Calculated properties

Compound  Symmetry  Method  Remark  Formation energy [eV atom⁻¹]  experimental value
WTi3CN  Amm2, #38  r2SCAN meta-GGA  -  -0.90  -
Al6CuNi5  Immm, #71  SevenNet-0 (machine-learned potential)  -  -0.47  -
KAg2YCl6  R-3  MS2  doubtful: it includes the strain energy of another functional's geometry  -1.55  -
ordered Ta2W0.5Mo0.5  P4/mmm, #123  HSE06 hybrid DFT  doubtful: it includes the strain energy of another functional's geometry  -0.13  -
CaAg2GaS4  I-42m, #121  DFT (PBEsol)  -  -0.79  -
CaIrO3-type magnesium metagermanate  -  HSE06 hybrid DFT  -  -2.06  MgGeO3 (phase not stated): formation enthalpy -1208.3 kJ/mol (298 K)
BiP3O4F4  P1  r2SCAN+D3(BJ)  -  -2.01  -
Ba2PdCu  R3m, #160  HSE06 hybrid DFT  -  -0.40  -